At the r2SCAN level, HfSiC2 (space group #26) (biaxial ε_∥ = -1.2%, (001) plane) shows a cell volume per atom of 13 A^3/atom.
At the PBEsol level, Au2HgGeTe4 (space group I-42m) (+1% uniaxial strain along [100]) shows a DOS within ~0.2 eV of E_F of 0.170 states/eV per atom, a strain energy of 0.224 meV/atom and a uniaxial stress σ (positive in tension) of 0.253 GPa.
According to PBEsol, TaRu3RhAl3 (space group #38) has a compression modulus of 237 GPa.
At the r2SCAN+D4 level, BaHBrCl (space group #6) (biaxial ε_∥ = +1%, (001) plane) shows a strain energy of 0.767 meV/atom and a mean in-plane stress σ_∥ (positive = tensile) of 0.469 GPa.
At the OFR2 level, NaLiSrSiO4 (space group I-4) shows a directionally averaged hole effective mass (harmonic mean) of 5.050 m₀ and an energy of mixing ΔE_mix (reference states: Li2SrSiO4 and Na2SrSiO4, both in space group I-42m) of -13.82 meV/atom.
At the PBEsol level, MnFe2 (space group #63) shows a cell volume per atom of 10 A^3/atom.
At the PBEsol level, tau-MnAl shows a magnetic moment per atom of 1.1 μ_B/atom.
According to r2SCAN+D3(BJ)-ATM, KAlGeO4 (space group I-4) (on the lattice of KAlSiO4) has a static dielectric constant of 5.